Computed values

monoclinic AlNa3Se3 (No. 14) by r2SCAN+rVV10 shifted to the HSE06 gap → index of refraction along b at a wavelength of 589 nm 2.13, refractive index at 589 nm in a direction 47° from the a axis 2.14, n at 589 nm along the indicatrix axis 18° from the crystallographic c axis 2.15
monoclinic MoUSrO6 (No. 15) by r2SCAN+U → formation energy -2.88 eV per atom
tetragonal Bi8Cu3Y4 (No. 115) by r2SCAN+rVV10 → Im ε_inter at ħω = 3 eV 16, Im ε_inter at ħω = 5 eV 7.1
orthorhombic AgYCaSe2S (No. 63) by r²SCAN → yttrium electric field gradient (Vzz) 3.26 ×10²¹ V/m², η of the EFG at Y 0.06, selenium electric field gradient (Vzz) 10.3 ×10²¹ V/m², η of the EFG at Se 0.00, sulfur electric field gradient (Vzz) -3.75 ×10²¹ V/m², η of the EFG at S 0.47
Hf2IrCu (P21/m) by r²SCAN → number of 5d electrons per hafnium atom in filled states 3.1, DOS-weighted average of E − EF over occupied Hf 5d states -2.66 eV, number of 5d electrons per iridium atom in filled states 8.0, DOS-weighted average of E − EF over occupied Ir 5d states -3.39 eV, number of 3d electrons per copper atom in filled states 9.6, DOS-weighted average of E − EF over occupied Cu 3d states -3.66 eV
orthorhombic Nb2B3 (No. 63) by r²SCAN → hyperbolic window width 0.00 eV, absorptive part ε2 of the interband dielectric function averaged from 800 to 2500 nm 46
orthorhombic In4PdYb (No. 63) by r²SCAN → number of 5s electrons per indium atom in filled states 1.0, DOS-weighted average of E − EF over occupied In 5s states -5.63 eV, number of 5p electrons per indium atom in filled states 2.0, DOS-weighted average of E − EF over occupied In 5p states -3.13 eV
tetragonal Ag2Cs2Br5 (No. 123) by r2SCAN+rVV10 → number of 5p electrons per cesium atom in filled states 6.0, DOS-weighted average of E − EF over occupied Cs 5p states -7.18 eV, number of 4d electrons per silver atom in filled states 9.7, DOS-weighted average of E − EF over occupied Ag 4d states -3.16 eV, number of 4p electrons per bromine atom in filled states 5.6, DOS-weighted average of E − EF over occupied Br 4p states -1.94 eV